First-principles data

compound, space group, system, method, remark, formation enthalpy [eV]
WC-type ZrSe, P-6m2, "neutral O interstitial, 54-atom cell, Se-rich", r2SCAN+rVV10, -, -4.1
Y4Au3Zn, Pmm2, "neutral Au vacancy (site 2 of 3), 32-atom cell, from the pure elements", SOGGA, doubtful: it includes the strain energy of another functional's geometry, 2.3
trigonal MoW₄Nb, "P3m1, no. 156", "neutral molybdenum vacancy defect (v_Mo), 36-atom cell, from the pure elements", HSE06, doubtful: it includes the strain energy of another functional's geometry, 5.1
orthorhombic Ni₅Pt₃Fe₄, "Amm2, no. 38", "neutral antisite iron on the platinum sublattice (Fe_Pt) (next to 6 Fe and 6 Ni), 24-atom cell, from the pure elements", r2SCAN, -, 1.0
tetragonal CrZrB, "P4/nmm, no. 129", "neutral boron self-interstitial (Bᵢ), 24-atom cell, from the pure elements", HSE06, doubtful: it includes the strain energy of another functional's geometry, 0.9
rhombohedral Sc₄Y₃N₇, "R-3m, no. 166", "neutral scandium vacancy defect (v_Sc) (site 2 of 2), 42-atom cell, from the pure elements", PBEsol, doubtful: it relaxed to a cell whose proportions differ from the given one's by over 8%, 9.6
monoclinic Ag₉Ca₂Sr, "C2/m, no. 12", "neutral antisite calcium on the silver sublattice (Ca_Ag) (site 1 of 3), 36-atom cell, from the pure elements", r2SCAN, -, 0.9
monoclinic BaO₆Br₂, "C2/c, no. 15", "neutral oxygen vacancy defect (v_O) (site 2 of 3), 36-atom cell, from the pure elements", r2SCAN, -, 0.8
trigonal Ta₃Sr₂NaO₉, "P-3m1, no. 164", "neutral oxygen vacancy defect (v_O) (5-fold site), 30-atom cell, from the pure elements", BLYP, doubtful: it includes the strain energy of another functional's geometry, 6.4
rhombohedral ZnPt₃Ca₂, "R-3m, no. 166", "neutral calcium vacancy defect (v_Ca), 24-atom cell, from the pure elements", PET-OMat-S (machine-learned potential), -, 1.9
monoclinic Sn₂Si₅, "C2/m, no. 12", "neutral silicon vacancy defect (v_Si) (site 2 of 5), 42-atom cell, Sn-rich", HSE06, doubtful: it includes the strain energy of another functional's geometry, 2.5
tetragonal Al₄ZnCu₃La₂, "P-4m2, no. 115", "neutral antisite copper on the aluminum sublattice (Cu_Al) (site 1 of 3), 30-atom cell, from the pure elements", r2SCAN, -, 1.2